First-principles data

r²SCAN predicts that LaHfSbO6 (space group P312) ((11-20)-plane biaxial strain: +1%, cell clamped out of plane) has a mean distance to the nearest neighbour of 2.063 Å, a shortest distance from Sb to its first shell of neighbours of 1.998 Å and a longest distance from Sb to its first shell of neighbours of 2.002 Å.